Q: What does r²SCAN+rVV10 give for aniline adsorbed on amorphous MoO3 with 4.1 OH/nm² (model of the native oxide on Mo) (1.46 nm² cell) (remark: not checked against measurements; an electron probably moves on adsorption; one patch of a glass that a learned potential made; the adsorbed molecule is an ion)?
A: The molecular adsorption energy (negative if bound) is -1.13 eV.